Simulation summary

r2SCAN gives LaAu3Al2 [Cmmm] a worst-axis ρ0λ of 14.4 ×10⁻¹⁶ Ω m².